C [Fd-3m], B on C's site next to Be on C's site, charge 0, spin 1/2, about Cs symmetry, nucleus: Be with 3 C at 1.60 to 1.68 Å and 1 B at 2.03 Å, part of the defect, 1.68 Å from the atom with the most spin | r2SCAN on HSE06 geometries (remark: probably depends on the cell's size) | isotropic hyperfine coupling constant for ⁹Be: 3.24 MHz | ⁹Be anisotropic hyperfine parameter b (A∥ = a + 2b): -2.66 MHz | ⁹Be quadrupole coupling constant: 2.79 MHz | spin-up minus spin-down electron count in the atom's Voronoi cell: 0.068 electrons